Crystal	Case	Theory	Remark	Result
amorphous phase of In-Ga-Zn-O with 3:2:1 cation stoichiometry	O atom (bonded to 1 In, 1 Ga and 1 Zn; 2.55 Å from the defect) at an O vacancy holding two H (charge 0; as two H on metals; the missing O was bonded to 2 In and 1 Zn; nearest metals In at 2.0 Å, Zn at 2.3 Å, In at 2.4 Å, Ga at 2.8 Å and Ga at 3.4 Å)	DFT-r2SCAN	such values missed their lab check; a learned potential made the glass	¹⁷O C_Q 5.52 MHz; EFG tensor asymmetry 0.07
single Y atom on defective monolayer h-BN (free-standing, 4-atom vacancy: one B and its three first neighbours)	-	rev-vdW-DF2 on r2SCAN+rVV10 geometries	the same calculation in r2SCAN+rVV10 missed its lab check	E$_{b}$ at the lowest-energy site, relative to the free atom (positive = bound) 2.60 eV; E$_{TS}$ − E$_{free}$ atom for penetration through the sheet -2.56 eV; ΔE at the most stable site, relative to an adatom on the defect-free sheet -2.03 eV; energy relative to an adatom on the pristine sheet at the transition state for passing through -1.99 eV
amorphous phase of In-Ga-Zn-O with 1:3:2 cation stoichiometry	O atom (bonded to 1 In, 1 Ga and 2 Zn; 2.45 Å from the defect) at an O vacancy (charge +2; the missing O was bonded to 2 In and 2 Zn; nearest metals In at 2.0 Å, In at 2.2 Å, Zn at 2.7 Å, Zn at 3.2 Å and Zn at 3.7 Å)	DFT-r2SCAN	not checked against measurements; a learned potential made the glass; without the cell's charged background, about 0.2 eV higher per unit of positive charge; with the core hole its sign may differ	initial-state O 1s core-level shift (CLS) from the mean O binding energy in the defect-free film 0.48 eV; O 1s binding energy shift in the initial-state approximation, relative to the same atom without the defect 0.42 eV
amorphous indium gallium zinc oxide (In:Ga:Zn = 4:2:3 in atomic ratio) with interstitial oxygen	at a site where it rests at charge 0 as a peroxide ion, with O bonded to Zn at 1.91 Å, Zn at 2.05 Å, and O bonded to In at 2.13 Å, In at 2.28 Å, In at 2.52 Å, Fermi level at the conduction band minimum, against ½O2	DD-PBE0	a learned potential made the glass; not checked against measurements, and a related check on crystals missed; one site in one model	formation energy of the defect in the 0 charge state 0.68 eV; formation energy of the defect in the -2 charge state -0.58 eV